When an O atom (neighbours Ga at 1.89 Å (which has 4 O), Ga at 2.02 Å (5 O), In at 2.19 Å (7 O), In at 2.23 Å (6 O)) in amorphous indium gallium oxide with an atomic In:Ga ratio of 2:1 (defect-free, quenched sample 2, 1 eV broadening, energy scale calibrated to ZnO's measured peak) is calculated with r2SCAN with half a core hole (remark: such values missed their lab check; a learned potential made the glass), the oxygen K-edge XAS onset (0.25 Mb cross-section threshold) is 532.22 eV, the O K-edge XAS intensity-weighted average energy (IWAE, 528–548 eV) is 539.15 eV, the position of the 1st of 4 absorption peaks at the O K edge is 533.9 eV, the photon energy of O K-edge absorption peak 2 of 4 is 538.4 eV, the energy position of peak 3 of 4 in the O K-edge absorption spectrum is 541.6 eV and the O K-edge XANES peak energy (peak 4 of 4) is 545.3 eV.
We ran r2SCAN with a full core hole on an O atom (neighbours Zn at 1.93 Å (which has 4 O), Zn at 1.95 Å (4 O), In at 2.10 Å (5 O), Zn at 2.31 Å (4 O)) in amorphous InGaZnO4 of low density (5.24 g/cm³) (defect-free, quenched sample 8, 1 eV broadening, energy scale calibrated to ZnO's measured peak) (remark: such values missed their lab check; a learned potential made the glass) and found that its oxygen K-edge XAS onset (0.25 Mb cross-section threshold) is 531.79 eV, its O K-edge XAS intensity-weighted average energy (IWAE, 528–548 eV) is 538.39 eV, its position of the 1st of 4 absorption peaks at the O K edge is 534.1 eV, its photon energy of O K-edge absorption peak 2 of 4 is 536.9 eV, its energy position of peak 3 of 4 in the O K-edge absorption spectrum is 539.7 eV and its O K-edge XANES peak energy (peak 4 of 4) is 542.7 eV.
We ran r2SCAN with half a core hole on an O atom (neighbours Zn at 1.87 Å (which has 4 O), Zn at 1.89 Å (4 O), Zn at 1.89 Å (4 O)) in amorphous indium zinc oxide with an atomic In:Zn ratio of 1:5 (defect-free, quenched sample 1, rearranged to a lower form, 1 eV broadening, energy scale calibrated to ZnO's measured peak) (remark: such values missed their lab check; a learned potential made the glass) and found that its oxygen K-edge XAS onset (0.25 Mb cross-section threshold) is 531.46 eV, its O K-edge XAS intensity-weighted average energy (IWAE, 528–548 eV) is 538.99 eV, its position of the 1st of 4 absorption peaks at the O K edge is 535.5 eV, its photon energy of O K-edge absorption peak 2 of 4 is 537.7 eV, its energy position of peak 3 of 4 in the O K-edge absorption spectrum is 542.0 eV and its O K-edge XANES peak energy (peak 4 of 4) is 545.2 eV.
We ran r2SCAN with a full core hole on an O atom (neighbours Zn at 1.96 Å (which has 4 O), Zn at 1.97 Å (4 O), Zn at 2.02 Å (4 O), Zn at 2.07 Å (4 O)) in amorphous gallium zinc oxide with an atomic Ga:Zn ratio of 1:5 (defect-free, quenched sample 4, 1 eV broadening, energy scale calibrated to ZnO's measured peak) (remark: such values missed their lab check; a learned potential made the glass) and found that its oxygen K-edge XAS onset (0.25 Mb cross-section threshold) is 532.28 eV, its O K-edge XAS intensity-weighted average energy (IWAE, 528–548 eV) is 538.35 eV, its position of the 1st of 2 absorption peaks at the O K edge is 534.9 eV and its photon energy of O K-edge absorption peak 2 of 2 is 542.4 eV.
When an O atom (neighbours Zn at 1.91 Å (which has 4 O), Zn at 1.93 Å (4 O), Zn at 2.02 Å (4 O), Zn at 2.03 Å (4 O)) in amorphous gallium zinc oxide with an atomic Ga:Zn ratio of 1:2 (defect-free, quenched sample 7, 1 eV broadening, energy scale calibrated to ZnO's measured peak) is calculated with r2SCAN with a full core hole (remark: such values missed their lab check; a learned potential made the glass), the oxygen K-edge XAS onset (0.25 Mb cross-section threshold) is 532.34 eV, the O K-edge XAS intensity-weighted average energy (IWAE, 528–548 eV) is 538.68 eV and the photon energy hν of the single maximum in the O K-edge photoabsorption cross-section is 536.4 eV.
We ran LAK with a full core hole on r2SCAN geometries on an O atom (of a hydroxyl; neighbours Ga at 1.96 Å (which has 5 O), In at 2.15 Å (6 O); H at 0.995 Å; 1.0 Å from the defect) at interstitial H (charge +1; as a hydroxyl; nearest metals Ga at 2.4 Å, Ga at 2.5 Å, In at 2.5 Å, Ga at 2.8 Å and Ga at 2.9 Å) in amorphous indium gallium oxide with an atomic In:Ga ratio of 1:5 (1 eV broadening, energy scale calibrated to ZnO's measured peak) (remark: such values missed their lab check; a learned potential made the glass) and found that its oxygen K-edge XAS onset (0.25 Mb cross-section threshold) is 533.94 eV, its O K-edge XAS intensity-weighted average energy (IWAE, 528–548 eV) is 539.77 eV, its position of the 1st of 4 absorption peaks at the O K edge is 535.3 eV, its photon energy of O K-edge absorption peak 2 of 4 is 538.6 eV, its energy position of peak 3 of 4 in the O K-edge absorption spectrum is 540.5 eV and its O K-edge XANES peak energy (peak 4 of 4) is 543.9 eV.